Calculated properties

With PBEsol at r2SCAN's lattice, we obtain for the Al-N pair (AlSi–NSi) in diamond cubic silicon [Fd-3m] (charge 0, C3v symmetry, atom: the defect's N, with 3 Si and 1 Al as neighbours) a highest local vibrational mode (LVM) frequency with only this atom allowed to move (64-site supercell, single-k-point sampling) of 447 cm^-1.
Calculations on a defect pair of S on the C site and vanadium on the Si site in 4H-silicon carbide (4H polytype, charge +2, Cs but nearly C3v symmetry, atom: the defect's S, with 3 Si and 1 V as neighbours) with r2SCAN yield an Einstein frequency along the stiffest axis (all other atoms fixed) of 400 cm^-1, a middle principal Einstein frequency of the atom with the rest of the lattice held fixed of 398 cm^-1 and an Einstein wavenumber along the softest principal axis (all other atoms fixed) of 375 cm^-1.
With r2SCAN, we obtain for Mg on the Hf site (MgHf) in m-hafnium oxide (charge -2, C1 symmetry, atom: the defect's Mg, with 7 O as neighbours) an Einstein frequency along the stiffest axis (all other atoms fixed) of 322 cm^-1, a middle principal Einstein frequency of the atom with the rest of the lattice held fixed of 289 cm^-1 and an Einstein wavenumber along the softest principal axis (all other atoms fixed) of 267 cm^-1.
With PBEsol at r2SCAN's lattice, we obtain for the O-P pair (ON–PSi) in beta-silicon nitride (charge 0, Cs symmetry, atom: the defect's O, with 2 Si as neighbours) an Einstein frequency along the stiffest axis (all other atoms fixed) of 867 cm^-1.
With r2SCAN, we obtain for the Zr-O pair (Zr(Si)–O(i)) in quartz (silica) [P3221] (charge 0, C1 symmetry, atom: the defect's O, with 1 O and 1 Zr as neighbours) an Einstein frequency along the stiffest axis (all other atoms fixed) of 652 cm^-1, a middle principal Einstein frequency of the atom with the rest of the lattice held fixed of 522 cm^-1 and an Einstein wavenumber along the softest principal axis (all other atoms fixed) of 158 cm^-1.